Computed values

Q: What does optB86b-vdW give for Cu3Te4Cl4 (Cmce, #64)?
A: The formation energy is -0.36 eV/atom.

Q: What does r²SCAN+rVV10 give for BeGeW2Te6 (P-1, #2)?
A: The formation energy is -0.12 eV/atom.